{"formula": "h-BN", "sg": "P63/mmc", "case": "Si on B's site next to a vacancy of B, at the measured lattice, charge -1, spin 1/2, about C1 symmetry", "xc": "r2SCAN on HSE06 geometries", "sum of B atomic spin populations [electrons]": 0.01, "sum of N atomic spin populations [electrons]": 0.99, "sum of Si atomic spin populations [electrons]": 0.00}